Computed values

| Crystal | Symmetry | Functional | Remark | E<sub>form</sub> [eV/atom] |
|---|---|---|---|---|
| TiRuNiAl | F-43m | RPA@PBEsol | doubtful: it includes the strain energy of another functional's geometry | -0.7 |
| InGa<sub>2</sub>Al<sub>3</sub>As<sub>6</sub> | Pmm2, No. 25 | DFT-LDA | - | -0.4 |